Computed values

| crystal | space group | functional | n-type Fermi-level limit below E_C [eV] | p-type Fermi-level pinning energy above the valence-band maximum [eV] | larger of the n-type and p-type doping limits [eV] |
|---|---|---|---|---|---|
| Al₃AgAs₂Se₂ | P4̄m2 | the study of doping limits (r2SCAN, against HSE06's band edges) | 0.98 | 0.34 | 0.98 |